First-principles data

With r2SCAN+U+rVV10, we obtain for NiZrSnO6 [P321, no. 150] a formation energy of -2.1 eV per atom.